First-principles data

Crystal & Space group & Case & Method & Remark & Defect formation enthalpy ΔH$_{f}$ [eV] \\
\hline
silver mercury indium selenide AgHg$_{2}$InSe$_{4}$ & I$\bar{4}$2m, No. 121 & neutral In vacancy defect (Vac$_\text{In}$), 32-atom simulation cell, with respect to the elemental phases & PET-OMat-S (machine-learned potential) & - & 3.41 \\
barium indium oxide Ba$_{6}$In$_{2}$O & P2$_{1}$/c, No. 14 & neutral Ba vacancy defect (Vac$_\text{Ba}$) (site 2 of 3), 36-atom simulation cell, with respect to the elemental phases & DFT-PBEsol & - & 0.78 \\
Al$_{7}$P$_{4}$As$_{3}$ & Cm, No. 8 & neutral Al vacancy defect (Vac$_\text{Al}$) (site 1 of 7), 42-atom simulation cell, with respect to the elemental phases & DFT (r2SCAN) & - & 5.05 \\
vanadium indium aluminum carbide V$_{4}$InAlC$_{2}$ & P$\bar{6}$m2, No. 187 & neutral C vacancy defect (Va$_\text{C}$), 32-atom simulation cell, with respect to the elemental phases & r2SCAN+SOC & doubtful: it includes the strain energy of another functional's geometry & 2.79 \\